Simulation summary

Compound  Space group  System  Method  Remark  Result  expt.
CsTlWO$_{4}$  P$\bar{3}$m1, trigonal  -  hybrid DFT (HSE06)  -  energy of formation -1.88 eV/atom  -
Sm$_{4}$MnFe$_{3}$O$_{12}$  P2$_{1}$/c, monoclinic  -  hybrid DFT (HSE06)  -  volume 11.6 Å³/atom  -
Na$_{2}$PbI$_{4}$  C2/m, monoclinic  -  hybrid DFT (HSE06)  -  calculated band gap 3.41 eV  -
RbTcF$_{5}$  P4/mmm, tetragonal  -  HSE06+D3  -  largest atomic moment 1.69 μB; magnetisation 0.00 T; lead of parallel spins over the best other order -37 meV per magnetic atom  -
Os$_{2}$VSi  Fm$\bar{3}$m, cubic  -  DFT-PBE  -  largest atomic moment 0.76 μB; magnetisation 0.00 T; size of the spin polarisation at Fermi level 0.0 %; lead of parallel spins over the best other order -12 meV per magnetic atom  -
CsV$_{2}$OS$_{2}$  P4/mmm, tetragonal  -  DFT (r2SCAN)  -  density 4.38 g/cm³; energy above competing phases -81 meV/atom; cohesive energy 4.91 eV/atom; states at Fermi level 0.22 per eV per atom  -
Ca$_{3}$Cr$_{2}$Si$_{3}$O$_{12}$ garnet  -  -  r2SCAN+U  -  shear modulus 95.5 GPa; Young's modulus 239 GPa  shear modulus = 92 GPa (uvarovite, garnet, single crystal, 298 K)
ScZrFe$_{4}$  F$\bar{4}$3m, cubic  -  DFT (r2SCAN)  -  net moment 1.16 μB/atom  -
NaY2C  P-3m1  -  DFT (r2SCAN)  -  volume 26.5 Å³/atom  -
MnInSb2  I-42d  -  DFT (r2SCAN)  -  energy of formation -0.06 eV/atom  -
NiFeO(AsO$_{4}$)  P$\bar{1}$, triclinic  -  hybrid DFT (HSE06)  -  volume 10.9 Å³/atom  -
Li$_{2}$Mn$_{2}$O$_{3}$  I$\bar{4}$m2, tetragonal  start: HSE06  spin-polarised G₀W₀@HSE06  -  margin from the conduction edge up to the lowest empty d level by G0W0 from HSE06 2.11 eV  -
YThFe4Ge4  P4/mmm  -  DFT-PBEsol  -  energy of formation -0.53 eV/atom  -
Er2RhPdH  P4/mmm  -  DFT (r2SCAN)  -  volume 16.6 Å³/atom  -
ErBi2O4Cl  P4/mmm  -  hybrid DFT (HSE06)  4f levels left out  calculated least direct gap 2.75 eV  -
NaMn$_{2}$F$_{6}$  Pc, monoclinic  -  r2SCAN+U  -  energy of formation -2.90 eV/atom  -
Lu3RhAg2Sn3  P-62m  -  DFT (r2SCAN)  -  shear modulus 51 GPa; Young's modulus 131 GPa  -
YCo$_{3}$OsB$_{4}$  Pc, monoclinic  -  DFT (r2SCAN)  -  bulk modulus 229 GPa  -
Li$_{2}$IrSn  F$\bar{4}$3m, cubic  -  DFT-PBE  -  volume 15.5 Å³/atom  -
K$_{2}$WCl$_{6}$  I4/mmm, tetragonal  -  r2SCAN+rVV10  -  volume 25.8 Å³/atom  -
K$_{2}$CuO$_{3}$  Cmc2$_{1}$, orthorhombic  -  DFT (r2SCAN)  -  density 2.86 g/cm³; cohesive energy 3.28 eV/atom  -
dolomite-type LuCr(BO$_{3}$)$_{2}$  -  -  DFT-PBE  -  net moment 0.00 μB/atom  -
Pr$_{4}$MgMn$_{3}$O$_{12}$  P$\bar{1}$, triclinic  -  DFT (r2SCAN)  -  volume 11.7 Å³/atom  -
Rb$_{4}$PdC$_{16}$Cl$_{6}$  Cm, monoclinic  -  a learned potential, on a structure that the potential relaxed and DFT didn't  -  volume by a learned potential, on a structure that it relaxed and DFT didn't 18.34 Å³ per atom; formation energy by a learned potential, on a structure that it relaxed and DFT didn't -0.722 eV per atom; energy above rivals by a learned potential, on a structure that it relaxed and DFT didn't 32 meV per atom  -